Computed values

Compound; Space group; System; Functional; Result
copper (Cu); Fm-3m; Ag_Cu + O_i defect complex, 108-site supercell, pair separation 3.01 Å, 3 common host neighbors, O coordinated by 6 Cu; r²SCAN; "relaxation volume difference ΔΩ_rel (pair minus sum of isolated defects) -0.7 Å3; maximum displacement d_max of the host atoms 0.24 Å; q_Bader(Ag) -0.14 e; shortest silver-copper distance 2.59 Å; off-center displacement of Ag 0.01 Å; q_Bader(O) -1.14 e"
Al; Fm-3m; Cu-Cu pair (Cu on Al's site), 108-site supercell, 4.86 Å apart, on lattice sites 4.88 Å apart, sharing 2 host neighbours; r²SCAN; "relaxation volume difference ΔΩ_rel (pair minus sum of isolated defects) 0.5 Å3; maximum displacement d_max of the host atoms 0.04 Å; q_Bader(Cu) -0.81 e; shortest copper-aluminum distance 2.76 Å; off-center displacement of Cu 0.01 Å"
copper dialuminide (CuAl2); I4/mcm; Ti_Al + C_i defect complex, θ phase structure, 96-site supercell, 2.07 Å apart, sharing 3 host neighbours, C beside 4 Al; r²SCAN; "relaxation volume difference ΔΩ_rel (pair minus sum of isolated defects) -0.7 Å3; maximum displacement d_max of the host atoms 0.50 Å; q_Bader(Ti) 1.36 e; shortest titanium-copper distance 2.69 Å; off-center displacement of Ti 0.39 Å; q_Bader(C) -2.65 e"
Ru; P63/mmc; Ti-Ti pair (Ti on Ru's site), 96-site supercell, 4.19 Å apart, on lattice sites 4.27 Å apart, sharing 3 host neighbours; r²SCAN; "relaxation volume difference ΔΩ_rel (pair minus sum of isolated defects) 0.2 Å3; maximum displacement d_max of the host atoms 0.04 Å; q_Bader(Ti) 1.42 e; shortest titanium-ruthenium distance 2.64 Å; off-center displacement of Ti 0.04 Å"
molybdenum (Mo); Im-3m; Ti–Ti solute pair (both atoms on Mo lattice sites), 108-site supercell, pair separation 3.14 Å, lattice-site separation 3.15 Å, 4 common host neighbors; r²SCAN; "relaxation volume difference ΔΩ_rel (pair minus sum of isolated defects) 0.2 Å3; maximum displacement d_max of the host atoms 0.03 Å; q_Bader(Ti) 1.20 e; shortest titanium-molybdenum distance 2.75 Å; off-center displacement of Ti 0.01 Å"
nickel monoaluminide (NiAl); Pm-3m; O_Ni–O_Ni pair (both O atoms off-center), CsCl type structure, 108-site supercell, 2.64 Å apart, on lattice sites 2.86 Å apart, sharing no host neighbours, one O beside 1 Ni and 4 Al, one O beside 4 Al; r²SCAN; "relaxation volume difference ΔΩ_rel (pair minus sum of isolated defects) -2.7 Å3; maximum displacement d_max of the host atoms 0.30 Å; net Bader charge of oxygen, the lower of its 2 different values -1.79 e; q_Bader(O), higher of 2 distinct values -1.70 e; shortest oxygen-nickel distance 1.97 Å; smallest of the 2 distinct O off-site displacements 1.20 Å"
iridium (Ir); Fm-3m; C-O pair, with C interstitial and O substituting off-center for Ir,, supercell of 108 sites, d(C–O) = 2.68 Å, no host neighbors in common, CN(C–Ir) = 5, CN(O–Ir) = 3; r²SCAN; "relaxation volume difference ΔΩ_rel (pair minus sum of isolated defects) -1.2 Å3; maximum displacement d_max of the host atoms 0.12 Å; q_Bader(C) -0.52 e; shortest carbon-iridium distance 2.00 Å; q_Bader(O) -0.80 e; shortest oxygen-iridium distance 2.00 Å"